{"formula": "Gd2 Ge1 I2", "sg": "P-3m1", "case": "for T = 600 K", "xc": "r2SCAN+rVV10", "phononic part of the thermal conductivity [W m⁻¹ K⁻¹]": 2.4, "lattice contribution to thermal conductivity in the isotopically pure limit [W m⁻¹ K⁻¹]": 2.4, "lattice thermal conductivity at a grain size of 100 nm [W m⁻¹ K⁻¹]": 1.8, "lattice thermal diffusivity αL [mm²/s]": 2.0, "heat capacity at constant volume (Cv) [MJ/(m³ K)]": 1.23, "anharmonic phonon line width in % of frequency (heat-capacity-weighted average)": 1.7}